Computed values

clean (110) facet of Mo, reaction MoO2(acac)2 → C10H13MoO6* + H* (by C-H scission; MoO2(acac)2 = bis(acetylacetonato)dioxomolybdenum) at a full inhibitor layer of acetylacetone (enol) (bound by Hacac → C5H7O2* + ½ H2; 3.3 per nm²), 10 Pa gas pressure, 1.54 nm² cell
functional: transition-state theory on rev-vdW-DF2//r²SCAN+rVV10
remark: not checked against measurements; an unconfirmed saddle; with estimated vibrations
log10 k_fwd (k_fwd in s⁻¹, adsorbed reactant) at 250 °C: -9.7

amorphous SiO2 with 4.1 OH/nm², reaction O-H* + HfCp(NMe2)3 → O-Hf(C5H5)(NMe2)2* + HNMe2 (HfCp(NMe2)3 = (cyclopentadienyl)tris(dimethylamido)hafnium) at a full inhibitor layer of butylphosphonic acid (bound by BuPO3H2 + OH* → PC4H10O3* + H2O; 3.4 per nm²), less one molecule per cell,, 10 Pa gas pressure, 1.45 nm² cell
functional: transition-state theory on optB88-vdW//r²SCAN+rVV10
remark: not checked against measurements; a spectator ligand has slipped on or left its metal; one patch of a glass that a learned potential made; the slab has a lower form; with estimated vibrations
log10 k_fwd (k_fwd in s⁻¹, adsorbed reactant) at 250 °C: -0.9

clean (0001) facet of Ru, reaction Ru(dmbd)(CO)3 → Ru(dmbd)(CO)3* (between the inhibitors; Ru(dmbd)(CO)3 = tricarbonyl(2,3-dimethylbutadiene)ruthenium) at a full inhibitor layer of butanal (bound by butanal → C4H7O* + ½ H2; 3.8 per nm²), less one molecule per cell,, 10 Pa gas pressure, 1.57 nm² cell
functional: transition-state theory on optB88-vdW//r²SCAN+rVV10
remark: not checked against measurements; from a constrained structure, not a true saddle; the inhibitors move aside, over an unknown barrier; the top may be a constrained point on the way into the layer; with estimated vibrations
log10 k_fwd (k_fwd in s⁻¹, adsorbed reactant) at 250 °C: 2.8

amorphous WO3 with 4.1 OH per nm² (a model of tungsten's native oxide), reaction Hf(NEtMe)4 → Hf(NEtMe)3* + NEtMe* (Hf(NEtMe)4 = tetrakis(ethylmethylamido)hafnium), 1.46 nm² cell, gas at 10 Pa
functional: transition-state theory on HSE06-D3(BJ)//r²SCAN+rVV10
remark: r2SCAN+rVV10 missed its lab check on sticking probabilities; from a constrained structure, not a true saddle; one patch of a glass that a learned potential made; with estimated vibrations
log10 k_fwd (k_fwd in s⁻¹, adsorbed reactant) at 250 °C: 10.4

amorphous HfO2 with 6.7 OH/nm², reaction O-H* + Hf(MeCp)2Me(OMe) → O-Hf(MeCp)2Me* + MeOH (Hf(MeCp)2Me(OMe) = methoxo(methyl)bis(methylcyclopentadienyl)hafnium) at a full inhibitor layer of acetylacetone (enol) (bound by Hacac + OH* → C5H7O2* + H2O; 3.3 per nm²), less one molecule per cell,, 10 Pa gas pressure, 1.19 nm² cell
functional: transition-state theory on rev-vdW-DF2//r²SCAN+rVV10
remark: not checked against measurements; a spectator ligand has slipped on or left its metal; one patch of a glass that a learned potential made; with estimated vibrations
log10 k_fwd (k_fwd in s⁻¹, adsorbed reactant) at 250 °C: -11.4

amorphous Al2O3 with 7.2 OH/nm², reaction O-[C3H9Si]* + AlMe2(OiPr) → O-AlMe(OiPr)* + [C3H9Si]Me (AlMe2(OiPr) = isopropoxodimethylaluminium) at a full inhibitor layer of (dimethylamino)trimethylsilane (bound by SiMe3(NMe2) + H* → SiC3H9* + C2H7N; 2.7 per nm²), 10 Pa gas pressure, 1.11 nm² cell
functional: transition-state theory on rev-vdW-DF2//r²SCAN+rVV10
remark: not checked against measurements; one patch of a glass that a learned potential made; the slab has a lower form; with estimated vibrations
log10 k_fwd (k_fwd in s⁻¹, adsorbed reactant) at 250 °C: -1.4

amorphous Si3N4 with 4.3 NH2 and 4.3 NH per nm², reaction RuCpEt(CO)2 → RuC9H10O2* (in which the surface's Si-N bond parts; RuCpEt(CO)2 = dicarbonyl(cyclopentadienyl)(ethyl)ruthenium) at a full inhibitor layer of acetylacetone (enol) (bound by Hacac + NH2* → C5H7O2* + NH3; 3.4 per nm²), less one molecule per cell,, 1.16 nm² cell, gas at 10 Pa
functional: transition-state theory on ωB97M-V//r²SCAN+rVV10
remark: not checked against measurements; its edge-sharing tetrahedra may be unusually reactive; one patch of a glass that a learned potential made; the slab has a lower form; with estimated vibrations
log10 k_fwd (k_fwd in s⁻¹, adsorbed reactant) at 250 °C: -10.0

clean (111) facet of Cu, reaction aniline → C6H6N* + H* (by C-H scission), 10 Pa gas pressure, 0.88 nm² cell
functional: transition-state theory on rev-vdW-DF2//r²SCAN+rVV10
remark: this method missed its lab check on sticking probabilities; with estimated vibrations
log10 k_fwd (k_fwd in s⁻¹, adsorbed reactant) at 250 °C: -0.1

bare W(110), reaction [S]* + Hf(OtBu)4 → OtBu* + [S]Hf(OtBu)3* (Hf(OtBu)4 = tetrakis(tert-butoxo)hafnium) at a full inhibitor layer of butanethiol (bound by BuSH → C4H9* + S* + ½ H2; 2.7 per nm²), 1.48 nm² cell, gas at 10 Pa
functional: transition-state theory on rev-vdW-DF2//r²SCAN+rVV10
remark: not checked against measurements; with estimated vibrations
log10 k_fwd (k_fwd in s⁻¹, adsorbed reactant) at 250 °C: -16.4

bare (100) face of TiN, reaction SiMe3Cl → C3H8ClSi* + H* (by C-H scission, with the H going to the surface's N; SiMe3Cl = chlorotrimethylsilane), 10 Pa gas pressure, 1.16 nm² cell
functional: transition-state theory on rev-vdW-DF2//r²SCAN+rVV10
remark: this method missed its lab check on sticking probabilities; its electronic state is in doubt; with estimated vibrations
log10 k_fwd (k_fwd in s⁻¹, adsorbed reactant) at 250 °C: 2.6

Cu2O(100) with 5.6 bridging OH per nm² (a model of copper's native oxide), reaction Hf(NMe2)4 → Hf(NMe2)3* + NMe2* (Hf(NMe2)4 = tetrakis(dimethylamido)hafnium) at a full inhibitor layer of aniline (bound by aniline + OH* → C6H6N* + H2O; 4.2 per nm²), less one molecule per cell,, 1.43 nm² cell, gas at 10 Pa
functional: transition-state theory on HSE06-D3(BJ)//r²SCAN+rVV10
remark: not checked against measurements; from a constrained structure, not a true saddle; the top may be a constrained point on the way into the layer; with estimated vibrations
log10 k_fwd (k_fwd in s⁻¹, adsorbed reactant) at 250 °C: -13.3